Simulation summary

Formula & System & Theory & Remark & A$_{iso}$(¹⁷O) [MHz] & ¹⁷O hyperfine principal value (smallest in magnitude) [MHz] & ¹⁷O hyperfine coupling A$_{yy}$ (intermediate-magnitude principal value) [MHz] & Largest-magnitude principal component of the oxygen-17 hyperfine interaction [MHz] \\
\hline
low-density amorphous InGaZnO$_{4}$ (4.75 g/cm³) & O atom (neighbours Ga at 1.86 Å (which has 4 O), Zn at 1.96 Å (4 O), In at 2.10 Å (4 O); 3.12 Å from the defect) at an O vacancy (charge +1; the missing O was bonded to 2 In and 1 Ga; nearest metals Ga at 1.9 Å, In at 2.0 Å, In at 2.5 Å, Ga at 3.3 Å and In at 3.7 Å) & LAK on r2SCAN geometries & not checked against measurements; a learned potential made the glass; this form is never the stable one in HSE06 & -47.4 & -37.0 & -37.6 & -67.7 \\
amorphous Ga$_{2}$O$_{3}$ & O atom (neighbours Ga at 1.89 Å (which has 4 O), Ga at 2.05 Å (5 O); H at 1.005 Å; 1.01 Å from the defect) at interstitial H (charge 0; as a hydroxyl; nearest metals Ga at 2.1 Å, Ga at 2.4 Å, Ga at 2.6 Å, Ga at 2.9 Å and Ga at 3.4 Å) & r²SCAN & not checked against measurements; a learned potential made the glass; this form is never the stable one in HSE06 & -99.0 & -83.0 & -83.0 & -130 \\
amorphous In-Ga-Zn-O (In:Ga:Zn = 1:2:1) & O atom (neighbours Ga at 1.83 Å (which has 4 O), Ga at 1.85 Å (3 O), Zn at 2.04 Å (4 O); 2.93 Å from the defect) at an O vacancy (charge +1; the missing O was bonded to 1 In and 2 Ga; nearest metals Ga at 1.8 Å, Ga at 2.3 Å, In at 3.3 Å, In at 3.3 Å and Ga at 3.5 Å) & r²SCAN & not checked against measurements; a learned potential made the glass; this form is never the stable one in HSE06 & -41.7 & -31.4 & -31.9 & -61.8 \\
amorphous In-Ga-Zn-O (In:Ga:Zn = 1:1:2) & O atom (neighbours Zn at 1.95 Å (which has 4 O), In at 2.16 Å (5 O), In at 2.17 Å (5 O); 3.26 Å from the defect) at an O vacancy holding one H (charge 0; as H on metal; the missing O was bonded to 1 In, 1 Ga and 2 Zn; nearest metals In at 2.0 Å, In at 2.0 Å, Zn at 2.1 Å, Ga at 2.6 Å and Zn at 3.3 Å) & r²SCAN & not checked against measurements; a learned potential made the glass; it may ionize in a larger cell; this form is never the stable one in HSE06 & -80.0 & -72.0 & -72.0 & -95.0 \\